Computed values

hexagonal TaWSe4 [P-6m2, No. 187] by rVV10 => volume 22.1 Å³/atom